Calculated properties

BaAgZnGe<sub>2</sub> in I-4m2; r²SCAN; absorptive part ε<sub>2</sub> of the interband dielectric function averaged from 800 to 2500 nm 15
Y<sub>2</sub>IrGa<sub>6</sub> in C2/m; r²SCAN; absorptive part ε<sub>2</sub> of the interband dielectric function averaged from 800 to 2500 nm 38
Sn3AsP2 in I4/mmm; r²SCAN; absorptive part ε<sub>2</sub> of the interband dielectric function averaged from 800 to 2500 nm 2.3
Pd<sub>3</sub>Au<sub>2</sub>Sn<sub>2</sub> in C2/m; r²SCAN; absorptive part ε<sub>2</sub> of the interband dielectric function averaged from 800 to 2500 nm 35
InSn<sub>5</sub>Se<sub>6</sub> in C2/m; r2SCAN+rVV10; absorptive part ε<sub>2</sub> of the interband dielectric function averaged from 800 to 2500 nm 23
GeVS<sub>2</sub> in P6<sub>3</sub>/mmc; r²SCAN; absorptive part ε<sub>2</sub> of the interband dielectric function averaged from 800 to 2500 nm 15
Sc<sub>2</sub>VCo<sub>3</sub> in R-3m; r²SCAN; absorptive part ε<sub>2</sub> of the interband dielectric function averaged from 800 to 2500 nm 36
Ta3Sb in P4/mmm; r²SCAN; absorptive part ε<sub>2</sub> of the interband dielectric function averaged from 800 to 2500 nm 34
Ti2CSe in P63/mmc; r²SCAN; absorptive part ε<sub>2</sub> of the interband dielectric function averaged from 800 to 2500 nm 36
Y<sub>2</sub>Ga<sub>2</sub>Sn in P4/mbm; r²SCAN; absorptive part ε<sub>2</sub> of the interband dielectric function averaged from 800 to 2500 nm 43
Ag<sub>3</sub>Bi<sub>3</sub>InSe<sub>8</sub> in R-3m; r2SCAN+rVV10; absorptive part ε<sub>2</sub> of the interband dielectric function averaged from 800 to 2500 nm 4.0
MgHf<sub>4</sub>InN<sub>2</sub> in P-6m2; r²SCAN; absorptive part ε<sub>2</sub> of the interband dielectric function averaged from 800 to 2500 nm 34
CaYGa<sub>2</sub> in Amm2; r²SCAN; absorptive part ε<sub>2</sub> of the interband dielectric function averaged from 800 to 2500 nm 26
MnIr<sub>3</sub>Al<sub>2</sub> in P4/mmm; r²SCAN; absorptive part ε<sub>2</sub> of the interband dielectric function averaged from 800 to 2500 nm 22
V2MnFe in P4/mmm; r²SCAN; absorptive part ε<sub>2</sub> of the interband dielectric function averaged from 800 to 2500 nm 32
Sc<sub>4</sub>Pt<sub>2</sub>CuZn in R-3m; r²SCAN; absorptive part ε<sub>2</sub> of the interband dielectric function averaged from 800 to 2500 nm 31